When the (110) surface of HfBiZn (P4/mmm) (9.1 Å film) is calculated with DFT (r2SCAN) (remark: doubtful: the cells may differ in a second way, such as a distortion that only some of them made, so their differences needn't come from the stated change), the WF is 4.2 eV. When the (001) surface of Co (Fm-3m) (15.6 Å film) is calculated with revPBE, the net magnetic moment μ is 1.7 μB/atom.